Simulation summary

## CH3|Ge2|H at +1.5% strain with 16×10¹² holes per cm²
Our DFT code (LDA, rigid bands) results
Stark shift of the gap: 4 meV
gate voltage: -0.745 V
capacitance-equivalent thickness: 1.66 nm

## H|Ge1Si1|H at +1% strain with 8.4×10¹² holes per cm²
Quantum ESPRESSO (PBE, charged gate) results
Stark shift of the gap: 21 meV
gate voltage: -0.698 V
capacitance-equivalent thickness: 1.72 nm

## Br/Ge<sub>5</sub>/NC stack compressed by 2% and carrying 2.5×10¹³ holes cm⁻²
Our DFT code (LDA, rigid bands) results
Stark shift of the gap: -3 meV
capacitance-equivalent thickness: 1.52 nm

## H|Ge1Si2|Br at +2% strain with 25×10¹² electrons per cm²
Our DFT code (LDA, rigid bands) results
Stark shift of the gap: 7 meV
gate voltage: 2.37 V
capacitance-equivalent thickness: 1.68 nm